Task: estimate the PBEsol result for CoPtCu (Imm2) (remark: without LO-TO splitting).
Answer: maximum zone-center phonon frequency (no LO-TO splitting) 235 1/cm

Task: estimate the r2SCAN result for ordered Mg0.4Hg0.2Zn0.4Te (R3m) (at a pressure of 0.5 GPa).
Answer: calculated lowest direct band-gap energy E_dir 1.076 eV

Q: What does PBEsol give for RbLiWO4 (I-4)?
A: The electron band mass is 0.67 m_0.

Q: What does MVS give for Al3NPAs (Imm2)?
A: The electron band mass is 0.28 m_0.